Simulation summary

According to r²SCAN, Fe13Co3 [Pm-3m] has a net magnetic moment μ of 2.47 Bohr magnetons per atom.
At the r2SCAN+rVV10 level, In4GeSe4 [Pa-3, No. 205] shows a net magnetic moment μ of 0.00 Bohr magnetons per atom.
At the PBEsol level, In3Se2S2 [C2/m, No. 12] shows a net magnetic moment μ of 0.00 Bohr magnetons per atom.
According to r²SCAN, lithium orthogermanate [Cmcm, No. 63] has a net magnetic moment μ of 0.00 Bohr magnetons per atom.